First-principles data

DFT-PBEsol gives neutral antisite Mo on the Ta sublattice in Ta2Mo3 [No. 139] (25-atom supercell, Mo-rich conditions) a ΔE_f of -0.1 eV. hybrid DFT (HSE06) gives a (110) film of Ag3Cu (about 8 Å thick ({100} on the underlying cubic axes), with Cd for the outermost Ag) (remark: doubtful) a DOS near E_F (about ±0.2 eV) of 0.221 states/eV per atom. PET-MAD-S 1.6 (machine-learned potential) predicts that Ag4Al2Ga [Pm] has an incompressibility of 86 GPa. DFT (r2SCAN) predicts that GdPdSn [No. 189] (remark: doubtful: it includes the strain energy of another functional's geometry) has a heat of formation of -0.9 eV per atom. PBEsol+DMFT gives substitutional Ta on the Bi site in rhombohedral BiFeO3 (1-in-8 replacement) a maximum dynamically screened moment of a d shell in the paramagnetic state of 4.759 μ_B and an instantaneous d-shell moment (maximum over sites) of 4.782 μ_B. optPBE-vdW gives a neutral vacancy on the Al sublattice (8-fold site) in HfTiCo2Cu2Al2 [No. 115] (supercell size: 32 atoms) a DOS near E_F (about ±0.4 eV) of 0.740 states/eV per atom. hybrid DFT (HSE06) predicts that double perovskite Ca2MgWO6 has a theoretical smallest direct gap of 5.051 eV. HISS gives the NiAu2 (001) surface [No. 12] (6.7 Å thin film) (remark: doubtful: it includes the strain energy of another functional's geometry) a specific surface energy of 0.9 J m-2. hybrid DFT (HSE06) predicts that the Ga2GeSe (110) surface [No. 122] (6.1 Å thin film) has a specific surface energy of 0.6 J m-2. SevenNet-l3i5 (machine-learned potential) gives MgAg8Sn2 [No. 12] an incompressibility of 80 GPa. DFT-PBEsol predicts that a slab model of the (100) surface of Sr2Pd2Bi3 (~11 Å thick, indexed on the ordered crystal's axes, outermost Bi replaced by P) has an avg. NN distance r_NN of 2.757 angstrom, a vertical distance between the top and bottom atoms of 8.047 angstrom and a nearest-neighbor distance between a substituted site and the rest of the film of 2.387 angstrom. DFT-PBEsol predicts that the CsCl-type UAs (110) surface (14.6 Å thin film) has a DOS near E_F (about ±0.2 eV) of 2.448 states/eV per atom and an electron spin polarization in an energy window around E_F of 81.96 %. BEEF-vdW predicts that the Sc2SbTe (110) surface [No. 123] (5.8 Å thin film) (remark: doubtful: it includes the strain energy of another functional's geometry) has a specific surface energy of 0.4 J m-2. PET-MAD-S 1.6 (machine-learned potential) gives Y6Al2N [No. 225] a polycrystalline longitudinal sound velocity of 5.149 km s⁻¹, an aggregate shear-wave velocity V_S of 2.971 km s⁻¹ and a Debye characteristic temperature from elastic data of 337.3 K. r2SCAN+SOC predicts that substitutional Sn on the Ge site (9-fold site) in ScNi6Ge4 [No. 187] (1-in-12 replacement) has a DOS near E_F (about ±0.4 eV) of 0.496 states/eV per atom. rVV10 gives a sheet of CaSn2S5 [Pmmn] (3 layers) a directional harmonic mean hole mass ⟨1/m_h*⟩⁻¹ of 0.764 m₀.